DFT results

1. GaN, Si$_{\mathrm{Ga}}$-V$_{\mathrm{Ga}}$, charge 0, C1 symmetry, local vibrational mode: the 2nd highest of 7, mostly of atoms other than the defect's Si: r2SCAN (remark: the ground state's spin is unsure; may lie within the host's longitudinal optical band) isotope shift of the harmonic wavenumber (³⁰Si in place of ²⁸Si at the defect's Si) -2.0 cm-1, isotope shift of the harmonic wavenumber (¹⁵N in place of ¹⁴N at an N 1.80 Å from the defect's Si) -5.8 cm-1